formula  system  functional  remark  wave number (harmonic) [cm⁻¹]
α-cristobalite SiO2(101) slab bearing 4.9 single silanols (≡Si-OH) per square nanometer of surface  band of the Si-O stretch of OH bonded to Hf and Si (one mode per cell) at the reacting site before the step O-HfCl3* + H2Se → O-HfCl2(SeH)* + HCl (earlier: HfCl4 binds at O-H and loses Cl as HCl), A_cell = 1.6 nm²  HSE06-D3(BJ)  such values missed their lab check in r2SCAN+rVV10; less sure, as it couples to atoms that were held  839